First-principles data

B₂H₆ on clean AlN(101̄0), coverage 1.08 per nm², intact / r²SCAN+rVV10 (remark: at best metastable, as a reacted form is lower in r2SCAN+rVV10) / shortest H(adsorbate)-Al(surface) bond length: 1.96 Å / largest change in B–H bond distance upon adsorption: 0.031 Å